{"compound": "Sc2In", "space_group": "No. 139", "method": "MACE-MPA-0 (machine-learned potential)", "formation energy [eV per atom]": -0.31}
{"compound": "VO", "space_group": "No. 119", "method": "hybrid DFT (HSE06)", "remark": "doubtful: it includes the strain energy of another functional's geometry", "formation energy [eV per atom]": -2.09, "experimental value": "VO (cubic, Fm-3m): formation enthalpy -432 kJ/mol"}
{"compound": "TaW3C2N2", "space_group": "No. 8", "method": "DFT (r2SCAN)", "formation energy [eV per atom]": -0.55}
{"compound": "Be4CdSe2Te3", "space_group": "R3m", "method": "SG4", "remark": "doubtful: it includes the strain energy of another functional's geometry", "formation energy [eV per atom]": -0.40}
{"compound": "RuCoCuAl", "space_group": "No. 99", "method": "DFT-PBEsol", "formation energy [eV per atom]": -0.07}
{"compound": "Mo2ReS3Se3", "space_group": "Cm", "method": "r²SCAN+D3(BJ)", "formation energy [eV per atom]": -0.70}
{"compound": "Hf2Pd3Ag", "space_group": "P4mm", "method": "DFT (LDA)", "remark": "doubtful: it includes the strain energy of another functional's geometry", "formation energy [eV per atom]": -0.70}
{"compound": "Ti3Se", "space_group": "No. 63", "method": "vdW-DF-cx", "formation energy [eV per atom]": -0.65}
{"compound": "Sr2ZnF6", "space_group": "No. 139", "method": "SevenNet-l3i5 (machine-learned potential)", "formation energy [eV per atom]": -3.35}
{"compound": "Cs2AgCoCl6", "space_group": "No. 164", "method": "PET-OMat-S (machine-learned potential)", "formation energy [eV per atom]": -1.34}
{"compound": "Mo3WSe8", "space_group": "No. 187", "method": "r²SCAN+D3(BJ)", "formation energy [eV per atom]": -0.71}
{"compound": "K5AuP2", "space_group": "No. 166", "method": "DFT (r2SCAN)", "formation energy [eV per atom]": -0.49}